[TASK] extra In atom at an interstitial site near the amorphous Al2O3/amorphous InGaZn4O7 interface, 4.7 Å into the amorphous InGaZn4O7 from interface 2, bonded to 5 O at charge +3 (remark: one site in one model; shallow levels aren't counted; includes a wider rearrangement of the stack; the defect moves or rebonds away from this site): lowest-formation-energy charge state across the whole amorphous InGaZn4O7 band gap = 3 e